When polar orthorhombic ZrO₂ whose cation sites are 12.5% Gd and 6.25% Ti, with 3.12% of the O sites vacant to compensate (stress-free, one quasi-random Zr26Gd4Ti2O62 cell, single domain, axis 1 the long one and 3 along the polarization as counted from fluorite) is calculated with r2SCAN+rVV10 (remark: the polar phase is strongly distorted), the clamped-ion piezoelectric constant e33 is 0.46 C/m², the internal-strain part of the piezoelectric constant e33 is -1.13 C/m² and the clamped-ion elastic constant C33 is 421 GPa.

When polar orthorhombic HfO₂ with both Sn substitution (3.12% of cation sites) and uncompensated O-site vacancies (1.56% of O sites) (stress-free, one quasi-random Hf31SnO63 cell, single domain, axis 1 the long one and 3 along the polarization as counted from fluorite) is calculated with r2SCAN+rVV10, the clamped-ion piezoelectric constant e33 is 0.64 C/m², the internal-strain part of the piezoelectric constant e33 is -1.94 C/m² and the clamped-ion elastic constant C33 is 443 GPa.

We ran r2SCAN+rVV10 on Ga-substituted wurtzite Al₀.₆₇Sc₀.₃₃N (8.33% cation-site substitution) ((0001) film at 0% biaxial strain, one quasi-random Al28Sc16Ga4N48 cell, single domain) and found that its clamped-ion piezoelectric constant e33 is -0.55 C/m², its internal-strain part of the piezoelectric constant e33 is 3.01 C/m² and its clamped-ion elastic constant C33 is 363 GPa.

When wurtzite AlN with Zn on 16.7% of the cation sites and Ta on 8.33% of the cation sites (stress-free, one quasi-random Al36Zn8Ta4N48 cell, single domain) is calculated with r2SCAN+rVV10, the clamped-ion piezoelectric constant e33 is -0.60 C/m², the internal-strain part of the piezoelectric constant e33 is 2.15 C/m² and the clamped-ion elastic constant C33 is 450 GPa.

When scandium-doped Hf₀.₅Zr₀.₅O₂ in the polar Pca2_1 phase, Sc on 6.25% of cation sites with compensating V_O on 1.56% of O sites ((001) film at -2% biaxial strain, one quasi-random Hf15Zr15Sc2O63 cell, single domain, axis 1 the long one and 3 along the polarization as counted from fluorite) is calculated with r2SCAN+rVV10 (remark: functionals disagree widely), the clamped-ion piezoelectric constant e33 is 0.65 C/m² and the internal-strain part of the piezoelectric constant e33 is -1.35 C/m².

We ran r2SCAN+rVV10 on Sb-substituted wurtzite AlN (16.7% cation-site substitution) (stress-free, one quasi-random Al40Sb8N48 cell, single domain) and found that its clamped-ion piezoelectric constant e33 is -0.58 C/m², its internal-strain part of the piezoelectric constant e33 is 1.47 C/m² and its clamped-ion elastic constant C33 is 417 GPa.

When ZrO₂:Ce (Pca2₁, Ce on 25% of cation sites) (stress-free, one quasi-random Zr24Ce8O64 cell, single domain, axis 1 the long one and 3 along the polarization as counted from fluorite) is calculated with r2SCAN+rVV10 (remark: the polar phase is strongly distorted; functionals disagree widely), the clamped-ion piezoelectric constant e33 is 0.56 C/m² and the internal-strain part of the piezoelectric constant e33 is -1.50 C/m².

We ran r2SCAN+rVV10 on strontium-doped Hf₀.₅Zr₀.₅O₂ in the polar Pca2_1 phase, Sr on 3.12% of cation sites with compensating V_O on 1.56% of O sites ((111) film at +1% biaxial strain, one quasi-random Zr16Hf15SrO63 cell, single domain, axis 1 the long one and 3 along the polarization as counted from fluorite) and found that its clamped-ion piezoelectric constant e33 is 0.59 C/m², its internal-strain part of the piezoelectric constant e33 is -1.96 C/m² and its clamped-ion elastic constant C33 is 417 GPa.

We ran r2SCAN+rVV10 on wurtzite AlN with Zr on 6.25% of the cation sites and compensating vacancies on 2.08% of the cation sites ((0001) film at 0% biaxial strain, one quasi-random Al44Zr3N48 cell, single domain) and found that its clamped-ion piezoelectric constant e33 is -0.42 C/m², its internal-strain part of the piezoelectric constant e33 is 2.51 C/m² and its clamped-ion elastic constant C33 is 443 GPa.

When Gd-substituted wurtzite Ga₀.₇₅Sc₀.₂₅N (2.08% cation-site substitution) (stress-free, one quasi-random Ga35Sc12GdN48 cell, single domain) is calculated with r2SCAN+rVV10, the clamped-ion piezoelectric constant e33 is -0.88 C/m², the internal-strain part of the piezoelectric constant e33 is 2.46 C/m² and the clamped-ion elastic constant C33 is 375 GPa.

When Mg and Zr co-doped wurtzite GaN (12.5% and 12.5% of cation sites, respectively) (stress-free, one quasi-random Ga36Mg6Zr6N48 cell, single domain) is calculated with r2SCAN+rVV10, the clamped-ion piezoelectric constant e33 is -0.81 C/m², the internal-strain part of the piezoelectric constant e33 is 2.52 C/m² and the clamped-ion elastic constant C33 is 396 GPa.

When Sc-substituted wurtzite GaN (33.3% cation-site substitution) ((0001) film at +3% biaxial strain, one quasi-random Ga32Sc16N48 cell, single domain) is calculated with r2SCAN+rVV10, the clamped-ion piezoelectric constant e33 is -0.68 C/m², the internal-strain part of the piezoelectric constant e33 is 3.50 C/m² and the clamped-ion elastic constant C33 is 328 GPa.